First-principles data

Q: What does DFT-r2SCAN give for Sc4FeAl3 [P4/mmm]?
A: The mass per unit volume is 3.54 g/cc, the energy relative to the most stable decomposition products is 35 meV/atom, the energy of cohesion is 4.31 eV atom⁻¹ and the DOS at the Fermi level is 0.55 per eV per atom.

Q: What does r2SCAN+rVV10 give for the (001) surface of CNS2F5 [P-1]?
A: The specific surface energy is 0.09 J m⁻².

Q: What does DFT-r2SCAN give for LiCo4As12 [Im-3] (remark: the magnetic order is undecided)?
A: The net magnetic moment μ is 0.04 Bohr magnetons per atom.

Task: estimate the DFT-r2SCAN result for Ba3Rh7B2 [R-3m].
Answer: mass per unit volume 9.14 g/cc, energy relative to the most stable decomposition products -10 meV/atom, energy of cohesion 5.07 eV atom⁻¹ and DOS at the Fermi level 0.52 per eV per atom

Q: What does DFT-r2SCAN give for BaCoSi2 [Cmcm] (without spin polarization)?
A: The cell volume per atom is 20.2 A^3/atom.

Task: estimate the DFT-r2SCAN result for Zr5S2 [C2/c].
Answer: shear modulus 46 GPa and E 124 GPa

Task: estimate the AMSET (on r2SCAN's bands) result for Mg2Cd3TeS4 [P2_1] (light: lamp, lifetime: 1, gap: HSE06, bands: semilocal).
Answer: electron mobility μ_n in the solar cell 150.6 cm² V⁻¹ s⁻¹ and hole mobility in the cell 4.9 cm² V⁻¹ s⁻¹

Task: estimate the r2SCAN+rVV10 result for K2NaInAs2 [Ibam].
Answer: net magnetic moment μ 0.00 Bohr magnetons per atom

Q: What does AFQMC on cohesion (against r2SCAN) give for ordered K1.5Li1.5P [P3m1]?
A: The auxiliary-field quantum Monte Carlo correction to the cohesive energy is 0.02 eV atom⁻¹.

Q: What does DFT-r2SCAN give for LaFeSi [P4/nmm] (without spin polarization)?
A: The formation energy per atom is -0.43 eV atom⁻¹.

Task: estimate the PBEsol+DMFT at 600 K with a fixed double counting, paramagnetic result for Fe2NiB [I-4].
Answer: E_g (DMFT, paramagnetic) 0.0 eV, DMFT quasiparticle mass enhancement m*/m_b 2.93, DMFT electronic specific heat coefficient per formula unit 66.7 mJ/(mol K²), largest equal-time local moment ⟨m_z²⟩^(1/2) from dynamical mean-field theory (DMFT) 2.29 μB and largest screened local moment along one axis from paramagnetic DMFT 1.63 μB

Q: What does diffusion Monte Carlo on cohesion (with LDA's fixed nodes, against r2SCAN+rVV10) give for Ca2P2S6 [P2_1/c]?
A: The DMC correction to the cohesive energy is -0.26 eV atom⁻¹.

Task: estimate the DFT-r2SCAN result for SrNi2Ge [P63/mmc].
Answer: mass per unit volume 6.06 g/cc, energy relative to the most stable decomposition products 1 meV/atom, energy of cohesion 4.16 eV atom⁻¹ and DOS at the Fermi level 0.55 per eV per atom

Task: estimate the r2SCAN+rVV10 result for L21 Co2NbAl.
Answer: cell volume per atom 13.0 A^3/atom

Q: What does DFT-r2SCAN give for a Li3PaS4(010) slab [P2/c]?
A: The ionisation energy is 6.09 eV.

Task: estimate the r2SCAN+rVV10 result for BeSnSb2 [I-42d].
Answer: bulk elastic modulus 54 GPa

Task: estimate the DFT-r2SCAN result for Hf2CoCuGe2 [Pmc2_1].
Answer: net magnetic moment μ 0.00 Bohr magnetons per atom

Task: estimate the r2SCAN+U result for K3FeO4 [Pnma].
Answer: formation energy per atom -1.53 eV atom⁻¹

Task: estimate the DFT-r2SCAN result for Sc5Se2 [C2/c].
Answer: shear modulus 26 GPa and E 69 GPa

Task: estimate the DFT-r2SCAN result for LaNi3Rh2 [Cmmm].
Answer: mass per unit volume 9.45 g/cc, energy relative to the most stable decomposition products 36 meV/atom, energy of cohesion 5.12 eV atom⁻¹ and DOS at the Fermi level 1.00 per eV per atom

Task: estimate the AFQMC on cohesion (with the RPA's size correction) result for LiMgAs [F-43m].
Answer: atomisation energy per atom calculated with AFQMC 2.62 eV atom⁻¹ and correlation share of E_coh 45.5 %

Q: What does DFT-r2SCAN give for Sc2Au2Sn [P4/mbm]?
A: The formation energy per atom is -0.81 eV atom⁻¹.

Q: What does DFT-r2SCAN give for Ti2InN [P6_3/mmc]?
A: The mass per unit volume is 6.52 g/cc, the energy relative to the most stable decomposition products is -52 meV/atom, the energy of cohesion is 5.35 eV atom⁻¹ and the DOS at the Fermi level is 0.54 per eV per atom.
Measurements on it find a density of 6.54 g/cm³ (hexagonal, X-ray density).

Q: What does DFT-r2SCAN give for Cu2BeSnS4 [I-42m]?
A: The mass per unit volume is 4.34 g/cc, the energy relative to the most stable decomposition products is 26 meV/atom and the energy of cohesion is 3.93 eV atom⁻¹.